Simulation summary

Within hybrid DFT (HSE06), In2CdGeSe4 [I-42m] is found to have a cell volume per atom of 27.5 Å³/atom. Within DFT-PBEsol, substitutional Cu on the Fe site in cubic Co2FeAl [Fm-3m, cubic] (12.5% Cu) is found to have a density of states within about 0.4 eV of the Fermi energy of 0.519 states/eV per atom, a degree of spin polarisation around E_F of -6.87 %, a total spin moment m_s of the cell of 33.89 Bohr magnetons and a maximum local spin moment of 2.731 Bohr magnetons.